DFT results

| compound | space group | theory | ΔE_coh (AFQMC − DFT) [eV per atom] |
|---|---|---|---|
| NaZnN | Cmme | AFQMC on cohesion (against r²SCAN) | -0.03 |
| AgCuIBr | R3m | AFQMC on cohesion (against r²SCAN+rVV10) | -0.12 |
| CsSbBr6 | F-43m, cubic | AFQMC on cohesion (against r²SCAN) | 0.09 |
| Li2CN2 | I4/mmm | AFQMC on cohesion (against r²SCAN) | -0.01 |
| LiCuP2N4 | I-4, tetragonal | AFQMC on cohesion (against r²SCAN) | 0.03 |
| T2-MgAl2C2 | - | AFQMC on cohesion (against r²SCAN) | -0.05 |
| θ-aluminum(III) oxide | C2/m, monoclinic | AFQMC on cohesion (against r²SCAN) | -0.01 |
| PON | I212121 | AFQMC on cohesion (against r²SCAN) | -0.02 |
| cristobalite-like germanium(IV) selenide | I-42d, tetragonal | AFQMC on cohesion (against r²SCAN+rVV10) | -0.07 |
| Be4SiN4 | Pmm2, orthorhombic | AFQMC on cohesion (against r²SCAN) | -0.07 |
| TlAsTeO6 | P312 | AFQMC on cohesion (against r²SCAN) | 0.01 |
| rubidium calcium bromide (Rb2CaBr4) | I4/mmm, tetragonal | AFQMC on cohesion (against r²SCAN+rVV10) | -0.08 |
| Be2SiON2 | I-4m2, tetragonal | AFQMC on cohesion (against r²SCAN) | -0.06 |
| CaBe2AsP | P3m1, trigonal | AFQMC on cohesion (against r²SCAN) | -0.12 |
| gamma-lithium metaborate | - | AFQMC on cohesion (against r²SCAN) | 0.00 |
| PbFCl-type strontium bromide fluoride | - | AFQMC on cohesion (against r²SCAN) | 0.00 |
| Be11C4N2 | C2/m | AFQMC on cohesion (against r²SCAN+rVV10) | -0.33 |
| LiSiN | P6_3mc, hexagonal | AFQMC on cohesion (against r²SCAN+rVV10) | -0.04 |
| rosiaite-type calcium metaantimonate | - | AFQMC on cohesion (against r²SCAN) | -0.06 |
| calcium nitride chloride | R-3m, rhombohedral | AFQMC on cohesion (against r²SCAN) | -0.17 |
| rubidium cadmium fluoride (Rb2CdF4) | I4/mmm, tetragonal | AFQMC on cohesion (against r²SCAN) | -0.02 |
| matlockite lead chloride fluoride | - | AFQMC on cohesion (against r²SCAN) | 0.13 |
| CaB2C2 | I4/mcm, tetragonal | AFQMC on cohesion (against r²SCAN) | -0.22 |
| Li2BeTeBr2 | R3m, rhombohedral | AFQMC on cohesion (against r²SCAN) | 0.07 |